Task: estimate the r2SCAN+rVV10, quasi-harmonic to first order result for rock-salt SnAs [Fm-3m].
Answer: r²SCAN orientation-averaged coefficient of linear thermal expansion at 300 K 17.0 10⁻⁶/K, average linear thermal expansion coefficient from 300 to 1000 K calculated with r2SCAN 17.4 10⁻⁶/K and average Grüneisen parameter at 300 K (r2SCAN) 2.17